First-principles data

At the r2SCAN level, Ru1 Sb1 in Pnma, #62 shows a Sb quadrupolar coupling constant CQ (absolute value) of 156 MHz and a highest zero-field quadrupole resonance frequency of the Sb nuclei of 42.5 MHz.

According to r2SCAN, Au5 Sb1 in Cmmm, #65 has an average volume of gold atoms by Bader partitioning of 18.7 Å^3 and an average volume of antimony atoms by Bader partitioning of 19.0 Å^3.

According to r2SCAN, Nb4 Rh1 W3 in Pmmm, #47 has a compression modulus of 240 GPa.

At the r2SCAN+rVV10 level, Bi1 N9 in P1̄, #2 shows an average volume of bismuth atoms by Bader partitioning of 18.7 Å^3 and an average volume of nitrogen atoms by Bader partitioning of 12.8 Å^3.

At the r2SCAN+U level, ZnNiF4 in P-1 shows a ΔEf of -2.36 eV atom⁻¹.

At the r2SCAN+rVV10 level, Te3 Ti2 in R3̄, #148 (remark: metallic, and in good metals electrons carry most of the heat) shows a B/G of 1.29, a longitudinal wave speed cL of 4.10 km s⁻¹, a transverse speed of sound of 2.53 km s⁻¹, a mean sound velocity vm of 2.79 km s⁻¹, a ΘD of 284 K and a minimum lattice thermal conductivity κ_min of 0.59 W/m·K.

According to r2SCAN, MgTiIrIn in P4mm has a R(450 nm) of 54 %, a R(550 nm) of 53 %, a R(633 nm) of 54 % and a R(650 nm) of 56 %.

According to r2SCAN+U, MgSc2MoO6 in P1 has an average partial charge on magnesium by Bader partitioning of 1.76 e, an average partial charge on scandium by Bader partitioning of 2.10 e, an average partial charge on molybdenum by Bader partitioning of 2.32 e and an average partial charge on oxygen by Bader partitioning of -1.38 e.

At the r2SCAN+rVV10 level, Ag1 Br5 Cs6 in C2/m, #12 shows an average partial charge on cesium by Bader partitioning of 0.82 e, an average partial charge on silver by Bader partitioning of -0.71 e and an average partial charge on bromine by Bader partitioning of -0.84 e.

At the r2SCAN level, C2 In3 Y9 in P3̄m1, #164 shows a free-carrier plasma energy without interband screening of 1.95 eV, a minimum unscreened plasma energy over polarizations of 1.51 eV, a lowest bulk plasmon energy of 13.15 eV, an absorptance averaged over the solar spectrum in the opaque limit of 53 %, a daylight transmittance of a 10 nm film of 31 % and a spectral extent of optical hyperbolicity of 0.00 eV.

According to r2SCAN, Al3 Pd2 Rh1 Zr3 in P6̄2m, #189 has an interband contribution to ε2 at 3 eV of 14 and an interband contribution to ε2 at 5 eV of 9.4.

According to r2SCAN+rVV10, H2 I4 Nd1 Pr1 in P6̄m2, #187 has a ΔEf of -1.44 eV atom⁻¹.

According to r2SCAN+rVV10, K2 P2 Rb2 Zn1 in R3̄m, #166 has a Rb 4p orbital occupancy per atom of 6.0, a band center ε_4p − E_VBM of occupied Rb states of -11.71 eV, a K 3p orbital occupancy per atom of 6.0, a band center ε_3p − E_VBM of occupied K states of -14.57 eV, a Zn 3d orbital occupancy per atom of 9.9 and a band center ε_3d − E_VBM of occupied Zn states of -6.66 eV.

According to r2SCAN+rVV10, Ba2 Bi1 Br1 in R3̄m, #166 has a basal-plane hole effective mass of 1.5 m_0 and a m*h,∥c of 2.4 m_0.

According to r2SCAN, Al1 In1 Sr4 in P1̄, #2 has a magnetic moment per atom of 0.00 μB per atom.

At the r2SCAN level, CaZnSi in P63/mmc shows a maximum ρλ over the transport axes of 94.0 ×10⁻¹⁶ Ω m².